DFT results

1. westerveldite (iron arsenide): r2SCAN % change in a per 1% change in cell volume 0.24, percent change in lattice parameter b per 1% change in volume 0.44, percent expansion of the c axis for 1% volume expansion 0.32
2. triclinic CoMgO3 in P-1: r2SCAN+U and HSE06 optical permittivity ε_opt 5.97, ionic part of the relative permittivity 5.65, real part of the refractive index 2.44, refractive index anisotropy (Δn) 0.497, electronic zero-frequency reflectivity R(0) 0.176, α_e 6.98 Å³ per formula unit
3. orthorhombic FeLi2Br4 in Cmmm: r2SCAN+U cell volume per atom 23.4 Å³/atom
4. NaCl-type manganese mononitride, at 600 K: r2SCAN frequency ω at which the normalized cumulative κ_L reaches 50% 142 cm⁻¹, frequency ω at which the normalized cumulative κ_L reaches 90% 397 cm⁻¹
5. orthorhombic HgP2 in Pna2_1: r2SCAN powder d_eff 23.5 pm/V, maximum SHG coefficient d for parallel pump and harmonic polarizations 40.3 pm/V, Miller's delta 0.019 pm/V
6. hexagonal pentacopper silicide (Cu5Si) in P-62m: r2SCAN T_c assuming an effective Coulomb repulsion μ* of 0.10 0.17 K, T_c assuming an effective Coulomb repulsion μ* of 0.16 0.00 K
7. trigonal dihafnium nitride (Hf2N) in P-3m1: r2SCAN superconducting gap Δ 0.41 meV, relative width of the superconducting gap distribution 54 %, London penetration depth λ_L 59 nm, coherence length 130 nm, γ (with electron-phonon mass enhancement) 7.8 mJ/(K² mol of formula units), D(E_F) including both spins 0.69 per eV per atom
8. Ba3Ga2N4 in Pnna, electrons: r2SCAN + SOC thermoelectric power at 900 K and a carrier density of 1e+18 cm⁻³ -536 uV/K, thermoelectric power at 900 K and a carrier density of 1e+19 cm⁻³ -339 uV/K, thermoelectric power at 900 K and a carrier density of 1e+20 cm⁻³ -159 uV/K, thermoelectric power at 900 K and a carrier density of 1e+21 cm⁻³ -35 uV/K
9. La3ScO6 in Cmc21: r2SCAN spontaneous polarization P_s 29.9 μC/cm², ferroelectric switching barrier (upper bound) 123 meV atom⁻¹, upper bound on the polar well depth 123 meV atom⁻¹, upper bound on the theoretical polarization switching field 67.8 MV/cm, total-energy difference E(nonpolar reference) − E(polar) 123 meV atom⁻¹
10. Cu3NbTe3Se in R3m: r2SCAN + SOC (remark: The undoped crystal's own electrons and holes change the coefficient by 10 μV/K or more up to 10¹⁸ per cm³ at 900 K, and the second set's often at heavier doping and lower temperature too. Those values hang on the gap, and on giving electrons and holes the same relaxation time. r2SCAN usually makes a gap too narrow. HSE06 gives these bands a gap of 1.40 eV) intrinsic a-axis thermopower at 600 K 330 uV/K, intrinsic a-axis thermopower at 900 K 214 uV/K, thermopower S (undoped, c direction, 600 K) 175 uV/K, thermopower S (undoped, c direction, 900 K) 168 uV/K
11. tetragonal Cu2SrBaSe2F2 in P4mm: r2SCAN cell volume per atom 19.3 Å³/atom
12. hexagonal Sc2O2Se in P6_3/mmc, at 300 K: r2SCAN lattice thermal conductivity along the a axis 14 W/(m K), LTC along the b-axis 14 W/(m K), κ_L along c 13 W/(m K)
13. Bi4V2O11 in Cm: r2SCAN elastic modulus c46 -10.1 GPa
14. marcasite-type cobalt diantimonide: r2SCAN % change in a per 1% change in cell volume 0.16, percent change in lattice parameter b per 1% change in volume 0.29, percent expansion of the c axis for 1% volume expansion 0.55
15. gamma-MoC in P-6m2: r2SCAN NN Mo–C separation 2.19 angstrom
16. beta′-arsenic telluride, electron carriers: HSE06 maximum power factor divided by relaxation time at room temperature 20 ×10¹⁰ W/(m K² s), maximum power factor divided by relaxation time at 600 K 50 ×10¹⁰ W/(m K² s), maximum power factor divided by relaxation time at 900 K 72 ×10¹⁰ W/(m K² s)